Calculations on the reaction AlH3(N(CH3)3)* → AlH2(N(CH3)3)* + H* on Al-terminated Al3Ti(110) precovered with 3.6 N(CH3)2 per nm² (1.4 nm² cell) with rev-vdW-DF2 (remark: this method missed its lab check on clean surfaces' barriers; the layer rearranges into a higher form than its reference, and a lower one may exist; it binds differently on the clean surface) yield an energy of the transition state less that on the clean surface, both relative to the gas of 1.24 eV.
With RPBE//rev-vdW-DF2, we obtain for Ta(CH₃)₃Cl₂* dissociation to Ta(CH₃)₂Cl₂* and CH₃* on the Si-terminated TaSi₂(101̄2) surface at a precoverage of 7.9 Cl nm⁻² (1.53 nm² cell) (remark: the surface itself rearranges; counts from the reactant's rearranged layer; the top may be too high, as its layer is in a higher form than the reactant's; may include a further rebuilding of the surface; DFT didn't follow the whole path; it binds differently on the clean surface) an energy of the transition state less that on the clean surface, both relative to the gas of 0.56 eV.
With optB88-vdW//rev-vdW-DF2, we obtain for the dissociation of adsorbed SiH₃Cl into adsorbed SiH₃ and Cl on I-covered, Si-terminated tetragonal MoSi₂(112) (5.6 I nm⁻²) (1.24 nm² cell) (remark: the same calculation in rev-vdW-DF2 missed its lab check on clean surfaces' barriers; the barrier may be too high, as the path starts above the reactants' lowest state; the surface itself rearranges; the layer rearranges into a higher form than its reference, and a lower one may exist; the search may have missed a lower arrangement of the layer; it binds differently on the clean surface) an energy of the transition state less that on the clean surface, both relative to the gas of 1.23 eV.
Calculations on HCOOH* dissociation to COOH* and H* on Ru(0001) with 1.9 preadsorbed methylcyclopentadienyl groups per nm² (1.59 nm² cell) with RPBE//rev-vdW-DF2 (remark: the clean surface's cell may differ in width) yield an energy of the transition state less that on the clean surface, both relative to the gas of 0.14 eV.
With RPBE//rev-vdW-DF2, we obtain for the reaction Ni(iPr-amd)2* → Ni(CH3CH(CH3)NC(CH2)NCH(CH3)CH3)(iPr-amd)* + H* on Ni/Si-terminated NiSi(111) precovered with 7.8 Ni per nm² (1.54 nm² cell, iPr-amd: N,N'-diisopropylacetamidinate) (remark: the surface itself rearranges; close to its periodic image, so may depend on the cell's size; the clean surface was searched harder than the layer; it binds differently on the clean surface) an energy of the transition state less that on the clean surface, both relative to the gas of -0.96 eV.
Calculations on the reaction Ru(C6H6)(chd)* → Ru(cyclo[CH2CHCHCHCHCH])(C6H6)* + H* on Al-terminated RuAl(100) precovered with 1.9 CH3CH(CH2)CH3 per nm² (1.61 nm² cell, chd: 1,3-cyclohexadiene) with rev-vdW-DF2 (remark: this method missed its lab check on clean surfaces' barriers; it binds differently on the clean surface) yield an energy of the transition state less that on the clean surface, both relative to the gas of 0.19 eV.
Calculations on H transfer to the surface (SiHCl₃* → SiCl₃* + H*) on the Si-terminated Mo₃Si(110) slab with a preadsorbed Cl layer of 8.9 atoms nm⁻² (1.35 nm² cell) with rev-vdW-DF2 (remark: this method missed its lab check on clean surfaces' barriers; the layer rearranges into a higher form than its reference, and a lower one may exist; DFT didn't follow the whole path; it binds differently on the clean surface; the clean surface's value is doubtful) yield an energy of the transition state less that on the clean surface, both relative to the gas of 2.77 eV.
With r2SCAN+rVV10//rev-vdW-DF2, we obtain for the reaction Ir(EtCp)(cod)* → Ir(cod)* + (EtCp)* on Ir(211) precovered with 7.7 CO per nm² (1.82 nm² cell, cod: 1,5-cyclooctadiene) (remark: the same calculation in rev-vdW-DF2 missed its lab check on clean surfaces' barriers; the clean surface was searched harder than the layer; DFT didn't follow the whole path; it binds differently on the clean surface) an energy of the transition state less that on the clean surface, both relative to the gas of 3.17 eV.
Calculations on chd(ads) → cyclo[CH₂CHCHCHCHCH](ads) + H(ads) on Cl-precovered Rh(111) (6.0 Cl per nm²) (1.01 nm² cell, chd: 1,3-cyclohexadiene) with RPBE//rev-vdW-DF2 (remark: the layer rearranges into a higher form than its reference, and a lower one may exist; the clean surface's value is doubtful) yield an energy of the transition state less that on the clean surface, both relative to the gas of 1.70 eV.
Calculations on I elimination from adsorbed SiH₂I₂ to adsorbed SiH₂I on Si-terminated PtSi(011) (lattice axes b < a < c) carrying 5.1 F/nm² (1.58 nm² cell) with r2SCAN+rVV10//rev-vdW-DF2 (remark: the same calculation in rev-vdW-DF2 missed its lab check on clean surfaces' barriers; the barrier may be too high, as the path starts above the reactants' lowest state; the surface itself rearranges; the layer rearranges into a higher form than its reference, and a lower one may exist; it binds differently on the clean surface) yield an energy of the transition state less that on the clean surface, both relative to the gas of 1.21 eV.
With RPBE//rev-vdW-DF2, we obtain for breakdown of Mo(CH₂CHCH₂)₃(CH₂CHCH)* into Mo(CH₂CHCH₂)₃* and CH₂CHCH* on an Mo(110) surface carrying a preadsorbed O layer of 9.1 atoms per nm² (1.75 nm² cell) (remark: the clean surface was searched harder than the layer; the clean surface's cell may differ in width; the clean surface's value is doubtful) an energy of the transition state less that on the clean surface, both relative to the gas of 2.94 eV.
With r2SCAN+rVV10//rev-vdW-DF2, we obtain for SiCl₄(ads) → SiCl₃(ads) + Cl(ads) on Si-terminated CoSi₂(111), iPr-amd-precovered at 1.3 nm⁻² (1.49 nm² cell, iPr-amd: N,N'-diisopropylacetamidinate) (remark: the same calculation in rev-vdW-DF2 missed its lab check on clean surfaces' barriers; the saddle is mainly another motion than the bond's breaking; the clean surface's cell may differ in width) an energy of the transition state less that on the clean surface, both relative to the gas of -0.11 eV.
With optB88-vdW//rev-vdW-DF2, we obtain for the reaction C2* → 2 C* on Ru/Si-terminated CsCl-type RuSi(110) precovered with 12.3 Si per nm² (0.97 nm² cell) (remark: the same calculation in rev-vdW-DF2 missed its lab check on clean surfaces' barriers; the saddle has no imaginary mode on a rigid slab; the clean surface's value is doubtful) an energy of the transition state less that on the clean surface, both relative to the gas of -0.40 eV.
Calculations on the surface step WOF₄* + H* → WOF₃* + HF* on Si-terminated tetragonal WSi₂(112) with 7.2 H per nm² already adsorbed (1.24 nm² cell) with r2SCAN+rVV10//rev-vdW-DF2 (remark: the same calculation in rev-vdW-DF2 missed its lab check on clean surfaces' barriers; it binds differently on the clean surface) yield an energy of the transition state less that on the clean surface, both relative to the gas of 0.16 eV.
With optB88-vdW//rev-vdW-DF2, we obtain for H transfer to the surface (SiH₃CH₃* → SiH₂CH₃* + H*) on the Si-terminated NbSi₂(101̄2) slab with a preadsorbed I layer of 5.2 atoms nm⁻² (1.53 nm² cell) (remark: the same calculation in rev-vdW-DF2 missed its lab check on clean surfaces' barriers; the surface itself rearranges; the layer rearranges into a higher form than its reference, and a lower one may exist; it binds differently on the clean surface) an energy of the transition state less that on the clean surface, both relative to the gas of 0.35 eV.
Calculations on the reaction Co(CO)3(NO)* → Co(CO)2(NO)* + CO* on Al/Co-terminated CoAl(110) precovered with 17.6 Co per nm² (0.91 nm² cell) with rev-vdW-DF2 (remark: this method missed its lab check on clean surfaces' barriers; only an estimate, as no saddle converged; the clean surface's value is doubtful; further bonds break past the saddle) yield an energy of the transition state less that on the clean surface, both relative to the gas of -1.02 eV.
With r2SCAN+rVV10//rev-vdW-DF2, we obtain for the reaction TiF4* + Al* → TiF3* + AlF* on Al-terminated γ-TiAl(110) precovered with 17.5 Al per nm² (1.37 nm² cell) (remark: the same calculation in rev-vdW-DF2 missed its lab check on clean surfaces' barriers; the clean surface's value is doubtful; the barrier may be too low, as DFT didn't follow the whole path; the slab's lower magnetic state isn't used) an energy of the transition state less that on the clean surface, both relative to the gas of 1.21 eV.
With rev-vdW-DF2, we obtain for the reaction TiCl4* + H* → TiCl3* + HCl* on Si-terminated C54-TiSi2(111) precovered with 17.6 H per nm² (1.36 nm² cell) (remark: this method missed its lab check on clean surfaces' barriers; the layer has a lower arrangement that the search missed; the barrier may be too high, as the path starts above the reactants' lowest state; the surface itself rearranges; the layer rearranges into a higher form than its reference, and a lower one may exist; the search may have missed a lower arrangement of the layer; may include a further rebuilding of the surface; it binds differently on the clean surface) an energy of the transition state less that on the clean surface, both relative to the gas of 1.04 eV.
With optB88-vdW//rev-vdW-DF2, we obtain for the reaction Sc(Me-amd)3* → Sc(Me-amd)2* + Me-amd* on Al/Sc-terminated Al3Sc(111) precovered with 6.9 H per nm² (2.03 nm² cell, Me-amd: N,N'-dimethylacetamidinate) (remark: the same calculation in rev-vdW-DF2 missed its lab check on clean surfaces' barriers; the layer rearranges into a higher form than its reference, and a lower one may exist; the search may have missed a lower arrangement of the layer; it binds differently on the clean surface) an energy of the transition state less that on the clean surface, both relative to the gas of 0.71 eV.
With r2SCAN+rVV10//rev-vdW-DF2, we obtain for the reaction Ni(CH2CHCH2)(Cp)* → Ni(cyclo[CCHCHCHCH])(CH2CHCH2)* + H* on Ni-terminated δ-Ni2Si(100) (axes b < a < c) precovered with 3.8 Cl per nm² (1.05 nm² cell) (remark: the same calculation in rev-vdW-DF2 missed its lab check on clean surfaces' barriers; the layer rearranges into a higher form than its reference, and a lower one may exist; it binds differently on the clean surface) an energy of the transition state less that on the clean surface, both relative to the gas of 0.73 eV.
Calculations on Al(CH₃)₂Cl(ads) → Al(CH₃)Cl(ads) + CH₃(ads) on θ-CuAl₂(001) (Al-terminated, Cl precoverage 8.2 nm⁻²) (1.46 nm² cell) with RPBE//rev-vdW-DF2 (remark: the surface itself rearranges; the layer rearranges into a higher form than its reference, and a lower one may exist; only an estimate, as no saddle converged; it binds differently on the clean surface) yield an energy of the transition state less that on the clean surface, both relative to the gas of 3.66 eV.
With RPBE//rev-vdW-DF2, we obtain for the reaction SiH2I2* → SiH2I* + I* on Si-terminated IrSi(011) (axes b < a < c) precovered with 8.9 Cl per nm² (1.57 nm² cell) (remark: DFT didn't follow the whole path; it binds differently on the clean surface; the clean surface's value is doubtful) an energy of the transition state less that on the clean surface, both relative to the gas of 2.06 eV.
With r2SCAN+rVV10//rev-vdW-DF2, we obtain for the reaction Ni(CO)4* → Ni(CO)3* + CO* on Si-terminated NiSi2(111) precovered with 2.6 N(CH3)2 per nm² (1.15 nm² cell) (remark: the same calculation in rev-vdW-DF2 missed its lab check on clean surfaces' barriers; it binds differently on the clean surface) an energy of the transition state less that on the clean surface, both relative to the gas of 0.26 eV.